YBaCuFeO5 (P4mm) (-1.5% isotropic strain within the (001) plane) was studied in PET-OMat-S (machine-learned potential), where its volume per atom equals 13.4 Å^3/atom.
Within PBE, ZrGe2SiO8 (Amm2) is found to have a volume per atom of 10.3 Å^3/atom.
CaMnAsBi (I4/mmm) was studied in PBE, where its ΔE_f equals -0.52 eV/atom.
ordered Hf0.5Ti0.5O2 (P21) was studied in HSEsol, where its calculated minimum vertical band gap equals 4.049 eV.
Within PBE, a 2D sheet of ordered W0.5Mo0.5Se0.5STe0.5 (+1.6% uniaxial strain along the shortest lattice vector, other dimensions fixed) is found to have a calculated minimum vertical band gap of 1.615 eV.
Within HSE06@PBE, rutile-type CaBr2 (P42/mnm) (-2% uniaxial strain along [110]) is found to have a calculated bandgap energy of 5.87 eV.
GaAl2 (P-3m1) was studied in PBEsol, where its near-Fermi-level density of states (DOS, window half-width ≈ 0.2 eV) equals 0.382 states/eV per atom and its mean magnitude of the group velocity on the Fermi surface equals 14.42 10⁵ m/s.
ordered GaP0.875Sb0.125 (Cm) (+3% axial strain in the [010] direction) was studied in PBE, where its volume per atom equals 22.2 Å^3/atom.